## La2RuAgC (space group P4/mmm), neutral La interstitial, 30-atom cell, from the pure elements
vdW-DF-C09 results
remark: doubtful: it includes the strain energy of another functional's geometry
formation enthalpy: 3.57 eV

## MoTe₂ (space group P6̄m2), two-dimensional crystal, 1 ML
EV93 results
hole conductivity effective mass (directional harmonic mean): 0.656 m0

## Ga₃Rh₂Ru (space group P3̄m1), point defect Au(Ru), x_Au = 25%
DFT-r2SCAN results
density of states within about 0.4 eV of the Fermi energy: 0.310 states/eV per atom

## Mn3SnGe2 (space group P6/mmm), Si substituting for Ge, 1 in 12
DFT-r2SCAN results
cell parameter a: 5.274 angstrom
length of lattice vector c: 4.007 angstrom
average bond length at the dopant site (6 nearest neighbors): 2.486 angstrom
per-atom volume change ΔV/V0: -0.480 %

## ordered In₀.₂₅Al₀.₇₅As₀.₅Sb₀.₅ (space group P3m1)
DFT-PBEsol results
elastic constant C44: 22.59 GPa
Poisson's ratio (Voigt–Reuss–Hill average): 0.295
theoretical Vickers hardness (Hv, empirical model): 4.035 GPa
aggregate compressional wave velocity VP: 4.514 km s⁻¹
shear sound speed (polycrystalline): 2.436 km s⁻¹
elastic Debye temperature θD: 269.3 K

## Ca3Zn2As4 (space group C2/m)
r²SCAN+SOC results
remark: doubtful: it includes the strain energy of another functional's geometry
formation enthalpy: -1.00 eV atom⁻¹

## PtRh (space group I4₁/amd), (110) face, 5.4-Å-thick slab
DFT-HSE06 results
theoretical Eg: 0.00 eV

## CZnZr₂ (space group Cmcm), (001) face, 6.8-Å-thick slab
DFT-PBEsol results
surface energy: 1.78 J m⁻²

## Ti3Ag4 (space group I4/mmm)
DFT-r2SCAN results
magnetic moment: 0.11 μB/atom

## Ga₄Ir₃PtSr₂ (space group P4̄m2), point defect Al(Ga) (site 1 of 3), sublattice concentration 1/16
BEEF-vdW results
density of states within about 0.4 eV of the Fermi energy: 0.381 states/eV per atom

## Al₂CaNi₃ (space group P6/mmm), point defect Ba(Ca), sublattice concentration 1/6
DFT-PBEsol results
substitutional energy: 1.11 eV

## AgHfPd₁₄ (space group P4/mmm), point defect V(Pd)× (site 3 of 5), supercell of 32 atoms
DFT-HSE06 results
density of states within about 0.4 eV of the Fermi energy: 0.751 states/eV per atom

## Cd₃S₂Te (space group Fdd2), point defect I(Te), sublattice concentration 1/4
DFT-HSE06 results
theoretical largest energy gap near the Fermi level: 1.357 eV
theoretical E_gap (HOMO-LUMO): 0.000 eV

## CuNi₃Ti₂ (space group P3̄m1)
DFT-HSE06 results
theoretical Eg: 0.00 eV

## GeHg₂Te₄ (space group I4̄), point defect Ag(Hg) (site 2 of 2), sublattice concentration 1/10
DFT-r2SCAN results
cell parameter a: 6.152 angstrom
length of lattice vector c: 12.29 angstrom
average bond length at the dopant site (4 nearest neighbors): 2.777 angstrom
per-atom volume change ΔV/V0: -1.097 %

## beta-Ge₂Mo, point defect Ag(Ge), sublattice concentration 1/18
r²SCAN+SOC results
density of states within about 0.4 eV of the Fermi energy: 0.356 states/eV per atom

## NbPd₃Zr₄ (space group P4/mmm), (110) face, 9.6-Å-thick slab
HSEsol results
density of states within about 0.2 eV of the Fermi energy: 0.857 states/eV per atom

## FeSi₂Zr₂ (space group P4/mbm)
PET-OMat-S (machine-learned potential) results
remark: without LO-TO splitting
highest-frequency Γ mode without LO–TO splitting: 424 cm⁻¹

## AlCa₃Na₃Sb₄ (space group P6₃mc), point defect V(Na)×, supercell of 44 atoms
DFT-HSE06 results
theoretical largest energy gap near the Fermi level: 0.886 eV
theoretical E_gap (HOMO-LUMO): 0.000 eV

## Ca₄Pd₃Zn (space group Pmm2)
DFT-PBEsol results
density of states within about 0.4 eV of the Fermi energy: 0.464 states/eV per atom

## Ir₄SrY (space group F4̄3m), point defect Zr(Y), sublattice concentration 1/4
DFT-HSE06 results
density of states within about 0.4 eV of the Fermi energy: 0.533 states/eV per atom

## Pt₄Ta (space group C2/m), point defect V(Ta)×, supercell of 30 atoms
DFT-PBEsol results
remark: doubtful: it relaxed to a cell whose proportions differ from the given one's by over 8%
density of states within about 0.4 eV of the Fermi energy: 1.003 states/eV per atom

## Cr₇Ge (space group P4/mmm), middle pair
DFT-PBEsol results
remark: doubtful
shortest Ge–Ge distance: 4.006 angstrom

## MgY₃Zn₄ (space group R3̄m), point defect In(Mg), sublattice concentration 1/4
DFT-PBEsol results
substitutional energy: -0.13 eV